DFT results

According to DFT (r2SCAN), Ag1 Au1 Pd2 Sc4 (space group R-3m) has a nearest-neighbour bond length d(Sc–Pd) of 2.86 Å, a nearest-neighbour bond length d(Sc–Au) of 2.88 Å and a nearest-neighbour bond length d(Sc–Ag) of 2.91 Å.